At the r²SCAN level, a H_i× center in rhombohedral Ca2Pd3Bi [R-3m] (24-atom cell) shows a largest host-atom relaxation distance of 0.089 Å.
According to r²SCAN, the (010) face of monoclinic tungsten diarsenide [C2/m] (9.9 Å film) has an average distance from each atom to its closest neighbor of 2.541 Å, a height difference between the highest and lowest nuclei in the film of 8.631 Å and a closest atom–atom distance of 2.436 Å.
According to HSE06, a Ti_Nb× center in triclinic Ti2Nb2C3 [P-1] (28-atom cell, from the pure elements) (remark: doubtful: it includes the strain energy of another functional's geometry) has a ΔEf of -0.35 eV.
At the r²SCAN+D3(BJ)-ATM level, the (101) face of tetragonal LaAuO [P4/nmm] (14.1 Å film) shows a surface energy γ of 0.84 J/m2.
At the r²SCAN level, a Na_Ti center in orthorhombic CaTi2O4 [Cmcm] (25% Na) shows an a-axis lattice constant of 3.002 Å, a lattice parameter b of 9.964 Å, a lattice parameter c of 10.45 Å, an avg. dopant–NN distance (6 neighbors) of 2.336 Å and a ΔV/V (per-atom volumes) of 4.540 %.
At the r²SCAN+D3(BJ) level, Bi substituting for Se (next to 3 Zr) in Zr2TiSe3Te3 [Cm] (1 in 9) shows an a-axis lattice constant of 14.42 Å, a lattice parameter b of 3.817 Å, a lattice parameter c of 9.366 Å, an avg. dopant–NN distance (3 neighbors) of 2.990 Å and a ΔV/V (per-atom volumes) of 0.027 %.
At the PBEsol level, the (100) face of orthorhombic TiMnSb [Pnma] (13.4 Å film) (remark: doubtful) shows an average DOS within approximately ±0.2 eV of the Fermi level of 0.717 states/eV per atom, a spin polarization P close to the Fermi level of -22.38 % and a highest spin magnetic moment among all atomic sites of 2.370 μ_B.
At the r²SCAN level, a Sb_Se center in tetragonal BeCu2SiSe4 [I-42m] (1 in 16) shows an a-axis lattice constant of 5.329 Å, a lattice parameter c of 11.27 Å, an avg. dopant–NN distance (4 neighbors) of 2.477 Å and a ΔV/V (per-atom volumes) of 1.498 %.